K2RuO2Cl4 (I4/mmm); DFT-PBEsol; volume per atom: 23.2 Å³ per atom
PbMg4SeTe4 (I4/mmm), at 4 GPa; DFT-r2SCAN; volume per atom: 25.2 Å³ per atom
BaLaNO (R3m), +0.5% biaxial strain in the (10-10) plane; DFT-HSE06; volume per atom: 19.9 Å³ per atom
Mg2ZnO3 (P3m1), at 12 GPa; PET-OMat-S (machine-learned potential); volume per atom: 10.7 Å³ per atom